Interstitial H (charge +1; 8.3 Å into the Si from the interface; nearest its centre are H at 0.0 Å, Si at 1.6 Å and Si at 1.6 Å) in a stack of SiO2 on Si(001) (model 3) was studied in PBEsol on HSE06 geometries (remark: atoms' shifts narrowly missed their lab check; one small model of the interface), where its initial-state ΔBE(Si 2p) due to the defect (avg. of 2 atoms, 3.9 Å from defect center) equals 0.32 eV, its Si 2p ΔBE due to the defect (initial state, single atom, r = 4.0 Å from the defect centre) equals 0.31 eV and its initial-state ΔBE(Si 2p) due to the defect (avg. of 2 atoms, 4.1 Å from defect center) equals 0.30 eV.